Calculated properties

compound  space group  system  functional  remark  result
Ti2PtAl3  Cmmm, orthorhombic  -  PBEsol  -  heat of formation -0.66 eV atom⁻¹
MgInSnAs  P4mm  -  PBEsol  without LO-TO splitting  highest Γ-point phonon frequency 203 cm^-1
SiO2  P21/c  -0.75% biaxial strain in the (100) plane  PBEsol  doubtful  hole eff. mass (directional harmonic avg.) 2.895 m_e
CaGeSe2O8  R-3m, rhombohedral  -  LDA  -  mean atomic volume 12.7 Å³ per atom
IrNTe  P21/c, monoclinic  -  revTPSS  -  computed band gap 0.76 eV
Mo4Ru6CoNi  Cm, monoclinic  under uniaxial strain of -0.75% in the [001] direction  r2SCAN  -  largest Ru–ligand distance in the first coordination shell 2.742 Å; mean transverse strain ε_trans 0.250 %
PbCO3  Pmmn  at 4 GPa  LDA  -  electron band mass 1.28 m_e
ordered NaSe0.5S0.5  P63mc, hexagonal  +1.6% (10-10) biaxial strain  PET-OMat-S (machine-learned potential)  -  energy relative to the unstrained structure 1.487 meV per atom; average in-plane stress (σ_xx + σ_yy)/2 (tensile > 0) 0.611 GPa
Pb2Sn6Se7S  Cm, monoclinic  -1% (010) biaxial strain  r2SCAN+rVV10  -  mean atomic volume 26.6 Å³ per atom
Ga7P4Sb3  R3m, rhombohedral  -  r2SCAN  -  heat of formation -0.31 eV atom⁻¹
NiAu5In4  C2/m, monoclinic  -  PET-OMat-S (machine-learned potential)  -  K_0 80 GPa
Cs2PdS2  Cmc21, orthorhombic  -1.2% (100) biaxial strain  HSE06  -  computed minimum direct band gap 2.527 eV; energy relative to the unstrained structure 1.992 meV per atom; average in-plane stress (σ_xx + σ_yy)/2 (tensile > 0) -0.830 GPa